Task: estimate the HSE06 result for the (010) surface of LuO2 in C2/m (7.1 Å film).
Answer: electron affinity 1.37 eV

Q: What does HSEsol give for a sheet of WMo4Se10 in Cm, no. 8 (N = 2 layers) (remark: doubtful)?
A: The electron affinity is 3.88 eV.

Task: estimate the LDA result for the (0001) trigonal Na3InCl6 surface in P-31c, no. 163 (18.5-Å-thick slab).
Answer: electron affinity 4.84 eV

Q: What does r2SCAN+D3(BJ) give for a sheet of HfSnSSe3 in Pm (3 layers)?
A: The electron affinity is 6.18 eV.

Q: What does rev-vdW-DF2 give for the (010) surface of PbSn2Te3 in Immm (15.9 Å film)?
A: The electron affinity is 3.99 eV.

Task: estimate the HSE06 result for the (010) SnGeBi2Se5 surface in Cm, no. 8 (11.6-Å-thick slab).
Answer: electron affinity 3.53 eV

Q: What does HLE16 give for a neutral Se vacancy (site 2 of 3) in a sheet of In4S2Se3Te (20-atom supercell) (remark: doubtful)?
A: The electron affinity is 6.59 eV.

Task: estimate the r2SCAN+D3(BJ)-ATM result for a neutral Pt vacancy in a sheet of PtTeCl2 (32-atom supercell) (remark: doubtful).
Answer: electron affinity 5.59 eV